DFT results

Q: What does r2SCAN meta-GGA give for monoclinic Sc₂ZnAl₂ (No. 12)?
A: The principal EFG component V_zz at the Zn site is 4.17 ×10²¹ V/m², the η of the EFG at Zn is 0.14, the magnitude of the Zn quadrupole coupling constant is 12.3 MHz and the frequency of the uppermost Zn NQR line is 3.67 MHz.

Q: What does r²SCAN+rVV10 give for tetragonal Cu₂MgAlTe₄ (No. 121)?
A: The principal EFG component V_zz at the Te site is 15.2 ×10²¹ V/m² and the η of the EFG at Te is 0.69.

Q: What does r2SCAN meta-GGA give for rhombohedral Ca₃Ni₂Pd₇ (No. 166)?
A: The principal EFG component V_zz at the Ni site is 3.09 ×10²¹ V/m², the η of the EFG at Ni is 0.00, the magnitude of the Ni quadrupole coupling constant is 12.1 MHz and the frequency of the uppermost Ni NQR line is 6.05 MHz.

Q: What does r²SCAN+U+rVV10 give for CdCl2-type MnCl₂?
A: The principal EFG component V_zz at the Mn site is 0.84 ×10²¹ V/m², the η of the EFG at Mn is 0.00, the magnitude of the Mn quadrupole coupling constant is 6.68 MHz, the frequency of the uppermost Mn NQR line is 2.00 MHz, the principal EFG component V_zz at the Cl site is -2.33 ×10²¹ V/m² and the η of the EFG at Cl is 0.00.

Task: estimate the r²SCAN+rVV10 result for monoclinic C₁₃H₁₁N₃O₃S (No. 5).
Answer: principal EFG component V_zz at the S site -21.5 ×10²¹ V/m², η of the EFG at S 0.85, magnitude of the S quadrupole coupling constant 36.1 MHz and frequency of the uppermost S NQR line 20.1 MHz

Q: What does r2SCAN meta-GGA give for hexagonal Sr₂PtCuP₂ (No. 187)?
A: The principal EFG component V_zz at the Sr site is -3.40 ×10²¹ V/m², the η of the EFG at Sr is 0.00, the magnitude of the Sr quadrupole coupling constant is 25.1 MHz, the frequency of the uppermost Sr NQR line is 4.18 MHz, the principal EFG component V_zz at the Cu site is 10.3 ×10²¹ V/m² and the η of the EFG at Cu is 0.00.

Task: estimate the r2SCAN meta-GGA result for orthorhombic La₃Cu₂Ge₃ (No. 63).
Answer: principal EFG component V_zz at the Cu site 7.09 ×10²¹ V/m², η of the EFG at Cu 0.08, magnitude of the Cu quadrupole coupling constant 37.7 MHz and frequency of the uppermost Cu NQR line 18.9 MHz

Task: estimate the r2SCAN meta-GGA result for tetragonal LaMg₄Si₂ (No. 136).
Answer: principal EFG component V_zz at the La site 4.23 ×10²¹ V/m², η of the EFG at La 0.14, magnitude of the La quadrupole coupling constant 21.1 MHz, frequency of the uppermost La NQR line 4.50 MHz, principal EFG component V_zz at the Mg site -0.44 ×10²¹ V/m² and η of the EFG at Mg 0.24

Task: estimate the r2SCAN meta-GGA result for orthorhombic Sc₃Ir₄Al (No. 47).
Answer: principal EFG component V_zz at the Al site -0.89 ×10²¹ V/m², η of the EFG at Al 0.85, magnitude of the Al quadrupole coupling constant 3.16 MHz and frequency of the uppermost Al NQR line 0.856 MHz

Task: estimate the r2SCAN meta-GGA result for tetragonal LaAgNb₂O₇ (No. 119).
Answer: principal EFG component V_zz at the Ag site 1.64 ×10²¹ V/m², η of the EFG at Ag 0.00, principal EFG component V_zz at the La site 3.59 ×10²¹ V/m², η of the EFG at La 0.00, magnitude of the La quadrupole coupling constant 17.9 MHz and frequency of the uppermost La NQR line 3.84 MHz

Task: estimate the r2SCAN meta-GGA result for α-Zr(SO₄)₂.
Answer: principal EFG component V_zz at the Zr site -4.16 ×10²¹ V/m², η of the EFG at Zr 0.79, magnitude of the Zr quadrupole coupling constant 17.7 MHz and frequency of the uppermost Zr NQR line 4.85 MHz

Task: estimate the r2SCAN meta-GGA result for monoclinic Ag₄Zn₂Ga₅ (No. 12).
Answer: principal EFG component V_zz at the Zn site -2.97 ×10²¹ V/m², η of the EFG at Zn 0.06, magnitude of the Zn quadrupole coupling constant 8.76 MHz and frequency of the uppermost Zn NQR line 2.63 MHz